First-principles data

## TiCrFe2S4 (P2/m)
SevenNet-l3i5 (machine-learned potential) results
remark: doubtful: it relaxed to a cell whose proportions differ from the given one's by over 8%
energy of mixing from TiFeS2 and CrFeS2 in the P-3m1 structure: 9.590 meV/atom